Computed values

Calculations on one H atom on free-standing graphene with a 21.8° tilt boundary of pentagons and heptagons with HSE06-D3(BJ) on r2SCAN+rVV10 geometries (remark: r2SCAN+rVV10 missed the one such barrier measured; bonds of the sheet break open; the atom probably desorbs more easily than it passes; partly strain, at r2SCAN+rVV10's lattice constant) yield an activation energy for crossing the sheet from the site where it lands of 3.19 eV.